Task: estimate the r²SCAN result for tetragonal Mg2ScTaO6 (space group P4/mmm).
Answer: mean electron mass 0.34 electron masses

Task: estimate the PBEsol result for a sheet of BiSbSeTe2 (+3.2% uniaxial strain in its plane, at right angles to a shortest lattice vector).
Answer: mean electron mass 0.09 electron masses

Q: What does LDA give for MgSiO3 (space group Pbcn) (+2.4% biaxial strain in the (001) plane)?
A: The mean electron mass is 0.43 electron masses.

Q: What does RPBE give for Ba2OI2 (space group Cmmm)?
A: The mean electron mass is 0.72 electron masses.

Task: estimate the GLLB-SC result for alpha-Hg2MoO4 (space group C2/c) (+2.4% uniaxial strain along [001]).
Answer: mean electron mass 0.66 electron masses

Task: estimate the PBEsol result for trigonal ScCu2GaO4 (space group P-3m1) (under an applied pressure of 6 GPa).
Answer: mean electron mass 0.48 electron masses

Q: What does rSCAN give for a nanosheet of SnO2 (in-plane uniaxial ε = +2%, ⊥ shortest lattice translation, other dimensions kept constant)?
A: The mean electron mass is 0.34 electron masses.

Q: What does PBEsol give for tetragonal Mg3F2Br4 (space group I4/mmm) (+2.4% (001) biaxial strain, out-of-plane dimension fixed)?
A: The mean electron mass is 0.37 electron masses.

Task: estimate the PBE result for trigonal LaScO3 (space group P3m1).
Answer: mean electron mass 1.04 electron masses

Task: estimate the PBE result for orthorhombic GeHfO4 (space group Cmmm).
Answer: mean electron mass 0.33 electron masses

Q: What does PBE give for ScTaO4 (space group Pnc2)?
A: The mean electron mass is 1.48 electron masses.

Q: What does PBE give for rhombohedral Mg2SnGeO6 (space group R3) (-2% biaxial strain parallel to (11-20))?
A: The mean electron mass is 0.32 electron masses.

Task: estimate the r²SCAN result for CdTe.
Answer: mean electron mass 0.09 electron masses
Measurements on it find an electron mass of 0.1 m_e (298 K).

Q: What does PBEsol give for orthorhombic Ga2AlAs3 (space group Imm2) (-2% biaxial strain parallel to (001))?
A: The mean electron mass is 0.06 electron masses.

Task: estimate the r²SCAN result for monoclinic YSc3InN5 (space group Cm) (uniaxial strain ∥ [010]: +1.2%).
Answer: mean electron mass 0.40 electron masses

Task: estimate the PBE result for chalcopyrite ZnGeP2 (-3% biaxial strain parallel to (001)).
Answer: mean electron mass 0.35 electron masses

Task: estimate the vdW-DF-C09 result for triclinic Hf2ZrSnO8 (space group P1).
Answer: mean electron mass 1.38 electron masses

Task: estimate the PBE result for tetragonal Li4AsH (space group I41/a).
Answer: mean electron mass 0.32 electron masses

Q: What does GFN1-xTB (tight binding) give for B6N5Sb (space group R32) (remark: doubtful: it relaxed to a cell whose proportions differ from the given one's by over 8%)?
A: The mean electron mass is 1.06 electron masses.

Q: What does PBEsol give for monoclinic Mg6ZnO7 (space group C2/m) (+1% biaxial strain parallel to (100))?
A: The mean electron mass is 0.33 electron masses.

Task: estimate the PBE result for WMoO6 (space group Pmm2) (remark: doubtful: the gap is so narrow that the bands may be inverted).
Answer: mean electron mass 0.23 electron masses

Q: What does RPBE give for orthorhombic In2Ga2SeTe3 (space group Fmm2) (+3% (100) biaxial strain, out-of-plane dimension fixed)?
A: The mean electron mass is 0.21 electron masses.

Q: What does SCAN give for tetragonal Ge2ZrTiO6 (space group I4mm)?
A: The mean electron mass is 0.43 electron masses.

Task: estimate the rev-vdW-DF2 result for orthorhombic ScB2N3 (space group Amm2).
Answer: mean electron mass 0.97 electron masses